{"compound": "AlSb0.067N0.933", "space_group": "P6_3mc", "system": "chemically disordered alloy", "method": "DFT (r2SCAN)", "average Al–N bond length [angstrom]": 1.92, "average Al–Sb bond length [angstrom]": 2.42}
{"compound": "(10-10) apatite-type Ba5V3O12F surface", "system": "Ba termination above O, from the bulk band edges", "method": "hybrid DFT (HSE06)", "electron affinity [eV]": 1.11}
{"compound": "(0 1 1) wolframite-type scandium niobate surface", "space_group": "P2/c", "system": "O termination above Sc", "method": "DFT (r2SCAN)", "outward displacement of the outermost O atoms relative to the slab centre [angstrom]": -0.03}
{"compound": "sinoite (disilicon dinitride oxide)", "system": "(B_Si + H_i) complex", "method": "hybrid DFT (HSE06)", "remark": "B_Si–H_i(-2) is lower with its parts further apart", "total magnetisation (charge state -2) [μ_B]": 0}
{"compound": "hafnium telluride (Hf3Te2)", "space_group": "I4/mmm", "method": "r2SCAN+rVV10", "Hf–Te nearest-neighbor distance [angstrom]": 2.92}
{"compound": "anatase (titania)", "system": "(V_Ti + H_i) complex", "method": "hybrid DFT (HSE06)", "metastable charge-state transition level (-/2-) referenced to the VBM [eV]": 2.15, "metastable charge-state transition level (-/2-) under the CBM [eV]": 1.50, "metastable charge-state transition level (2-/3-) referenced to the VBM [eV]": 1.06, "metastable charge-state transition level (2-/3-) under the CBM [eV]": 2.58}
{"compound": "(1 0 1) intermetallic SrIn4 surface", "space_group": "I4/mmm", "system": "Sr termination above In", "method": "DFT (r2SCAN)", "workfunction [eV]": 2.61}
{"compound": "cerium gold silicide (CeAu4Si2)", "space_group": "Cmmm", "system": "(0 1 0) facet, 2 Au termination above Si", "method": "DFT (r2SCAN)", "surface energy σ [J/m²]": 0.98}
{"compound": "CaP3", "space_group": "P-1", "method": "DFT (r2SCAN)", "volume [Å³/atom]": 20.3}
{"compound": "CaB2C2", "space_group": "I4/mcm", "system": "N_C, at the chemical potential limit most favorable to the defect", "method": "r2SCAN with HSE06 band edges", "defect formation energy of the +1 charge state for E_F at the valence band edge [eV]": -0.81, "defect formation energy of the 0 charge state for E_F at the valence band edge [eV]": 0.17}
{"compound": "Ni2Ge (dinickel germanide)", "space_group": "P6_3/mmc", "system": "(10-10) facet, NiGe termination above 2 Ni", "method": "DFT (r2SCAN)", "surface energy σ [J/m²]": 1.76}
{"compound": "wurtzite AlN", "space_group": "P63mc", "system": "Be on Al's site next to Y on Al's site", "method": "PBE0", "charge-state transition level (0/-) referenced to the VBM [eV]": 1.50}
{"compound": "yttrium niobium oxide (Y3NbO7)", "space_group": "P-1", "system": "(-1 1 2) facet, O termination above O and O, from the bulk band edges", "method": "DFT (r2SCAN)", "E_vac − E_VBM [eV]": 6.65}
{"compound": "monoclinic HfO2", "space_group": "P21/c", "system": "Al on Hf's site next to interstitial Cu", "method": "hybrid DFT (HSE06)", "charge-state transition level (3+/2+) referenced to the VBM [eV]": 0.20, "charge-state transition level (3+/2+) under the CBM [eV]": 5.48, "charge-state transition level (2+/+) referenced to the VBM [eV]": 0.91, "charge-state transition level (2+/+) under the CBM [eV]": 4.78, "charge-state transition level (+/0) referenced to the VBM [eV]": 2.82, "charge-state transition level (+/0) under the CBM [eV]": 2.87}
{"compound": "SrSi7N10", "space_group": "Pc", "system": "Li on Sr's site, in the growth that favours it most", "method": "r2SCAN with HSE06 band edges", "remark": "further charges may be stable", "defect formation energy of the 0 charge state for E_F at the valence band edge [eV]": 3.31, "defect formation energy of the -1 charge state for E_F at the valence band edge [eV]": 4.38}
{"compound": "(0 0 1) K2U3O8(IO3)4 surface", "space_group": "P-1", "system": "OI (out of O3I) termination above 2 O (out of O3I) and I, from the bulk band edges", "method": "hybrid DFT (HSE06)", "E_vac − E_VBM [eV]": 6.57}